{"compound": "Zr2N", "space_group": "P42/mnm", "system": "Nb_Zr, 12.5% Nb", "method": "DFT-PBEsol", "density of electronic states g(E) within roughly 0.4 eV on either side of the Fermi level [states/eV per atom]": 0.472}
{"compound": "InAu2Bi", "space_group": "P-6m2", "system": "Ag_In, 25% Ag", "method": "DFT-PBEsol", "density of electronic states g(E) within roughly 0.4 eV on either side of the Fermi level [states/eV per atom]": 0.350}
{"compound": "In3Sn", "space_group": "Cmmm", "method": "DFT-PBE", "density of electronic states g(E) within roughly 0.4 eV on either side of the Fermi level [states/eV per atom]": 0.475}
{"compound": "NbSSe", "space_group": "P3m1", "method": "PBE+D3(BJ)", "remark": "doubtful", "density of electronic states g(E) within roughly 0.4 eV on either side of the Fermi level [states/eV per atom]": 0.689}